Simulation summary

At the rev-vdW-DF2 level, the band of the symmetric C-H stretch of CH2 bonded to C and Ru (2 modes per cell) at the reacting site after the step O-H* + Ru(EtCp)(dmpd) → O-Ru(dmpd)* + EtCpH (dmpd = 2,4-dimethylpentadienyl) on α-cristobalite SiO2(101) with 4.9 single silanols per nm² (1.6 nm² cell) (remark: such values missed their lab check in r2SCAN+rVV10; the product may have lower forms) shows a harmonic vibrational frequency (intensity-weighted average) of 2987 cm⁻¹.